At the GGA-PBEsol level, CuIr (space group P6̄m2) shows a Debye temperature from elastic constants of 344.3 K.

At the r²SCAN level, hexagonal close-packed Al shows a Debye temperature from elastic constants of 445.3 K. As measured, Al (Fm-3m) has a Debye temperature of 398 K (calorimetric, fitted to heat capacity curve).

At the GGA-PBE level, ordered ZnSe₀.₅Te₀.₅ (space group P3m1) shows a Debye temperature from elastic constants of 234.7 K.

According to r²SCAN, C₂MoTa (space group P4/mmm) has a Debye temperature from elastic constants of 631.9 K.

According to AM05, AlN₂Y (space group R3̄m) has a Debye temperature from elastic constants of 666.4 K.

At the GGA-PBE level, Al₂CuRu (space group P4/mmm) shows a Debye temperature from elastic constants of 489.2 K.

At the LDA level, PbZrO2Se (space group P4/mmm) shows a Debye temperature from elastic constants of 349.0 K.

According to PET-MAD-S 1.6 (machine-learned potential), AsGa₃P₂ (space group Imm2) has a Debye temperature from elastic constants of 379.9 K.